Within DFT-HSE06, MgSc₂HfN₄ (space group P2/m) (+3% uniaxial strain along [100]) is found to have a calculated E_g (direct) of 0.664 eV.

CsRbAu₂Br₂F₄ (space group Cm) (on the lattice of CsRbAu2Cl2F4) was studied in HSEsol, where its calculated E_g (direct) equals 2.185 eV.

Within DFT-HSE06, Lu₂Pb₂O₇ (space group Fd-3m) (on the lattice of Lu2Sn2O7) is found to have a calculated E_g (direct) of 2.626 eV.

SrLaAuSTe₂ (space group Cmcm) was studied in DFT-PBEsol, where its calculated E_g (direct) equals 0.683 eV.